aqueous [WF5(OH)]⁻ (octahedral, doublet) was studied in ωB97M-V/SMD//B3LYP-D4 with no outer waters, where its minimum W–F Wiberg bond order equals 0.54, its maximum W–F bond order (Wiberg) equals 0.72 and its WBO(W–OH) equals 0.87.